DFT results

RS-DDH run on TiSi3C4 (Amm2), neutral Si vacancy (site 1 of 2), 64-atom cell finished: theoretical width of the largest electronic gap close to EF = 0.733 eV, theoretical gap between the highest occupied and lowest unoccupied levels = 0.708 eV, total spin moment ms of the cell = 0.000 μB, maximum local spin moment = 0.235 μB
M06 run on alpha-RbN3 (I4/mcm) finished: theoretical width of the largest electronic gap close to EF = 6.108 eV, theoretical gap between the highest occupied and lowest unoccupied levels = 6.108 eV